First-principles data

PdNi2 [#139], spins alternating (100) planes | WC | largest atomic spin magnetic moment 0.000 μ_B
MnVO3 [P21/c] | PBE+U | largest atomic spin magnetic moment 4.590 μ_B
MnBiSbTe4, sheet, +1.2% biaxial strain in its plane | PBE+U | largest atomic spin magnetic moment 4.578 μ_B
K3VF7 [#127] | r2SCAN | largest atomic spin magnetic moment 0.960 μ_B
Na2LiNi3O6 [P-1] | HSE06 | largest atomic spin magnetic moment 0.883 μ_B
Rb2Co3CrF12 [C2/m] | PBE+U | largest atomic spin magnetic moment 3.230 μ_B
PbMnCl6 [#51] | HSE03 | largest atomic spin magnetic moment 4.050 μ_B
Gd2RuMnO6 [#225] | PBE+U | largest atomic spin magnetic moment 6.854 μ_B
NiH2O2, 2D sheet | HSE06 | largest atomic spin magnetic moment 1.685 μ_B
LiAsCr4O8 [I-4m2] | PBEsol | largest atomic spin magnetic moment 2.247 μ_B
CdCu3SnSiO8 [#160], -3% biaxial strain in the (0001) plane, other dimensions held | HSE06 | largest atomic spin magnetic moment 0.750 μ_B
LiTl2NiF6 [#225] | PBE+U | largest atomic spin magnetic moment 1.840 μ_B